epsilon-ZrH2 (space group I4/mmm) | RPBE//rev-vdW-DF2 (remark: not checked against measurements) | formation enthalpy -0.48 eV per atom [measured: formation enthalpy = -169 kJ/mol, or -0.5839 eV/atom (single crystal, 298 K)]
interstitial F at the metastable form of the coincidence interface of Al-terminated θ-CuAl2(001) with N-terminated WC-type TaN(0001), one solute atom per 1.08 nm², matched at 3:15 surface cells, rotated by 15°, TaN strained by 0.1% and -3.7% | RPBE (remark: the same calculation in r2SCAN missed its lab check; an idealized interface, with no sites tried inside the TaN; the clean interface may be only metastable; a lower structure may exist; the fracture surfaces are metastable; a lower, rearranged form on a fracture surface isn't counted; the conductor would break within itself first) | solute-induced change in the work of separation per solute atom in the Rice-Wang model, solute on the CuAl2 side after fracture (negative = embrittling) -0.67 eV